{"compound": "Ge5C3", "space_group": "P-43m", "system": "in the unit cell of Si5C3", "method": "r2SCAN+D3(BJ)", "DOS within ~0.2 eV of EF [states/eV per atom]": 0.046}
{"compound": "ordered Bi2Te1.5Se1.5", "system": "2D sheet, ε_biax = +1.5% in plane", "method": "RPBE", "effective mass of electrons [mₑ]": 0.10}
{"compound": "ordered CaZr0.5Ti0.5O3", "space_group": "P4/mmm", "method": "PBEsol", "remark": "without LO-TO splitting", "highest-frequency Γ mode without LO–TO splitting [1/cm]": 820}
{"compound": "B2 TiRh", "method": "LDA", "DOS within ~0.2 eV of EF [states/eV per atom]": 1.402}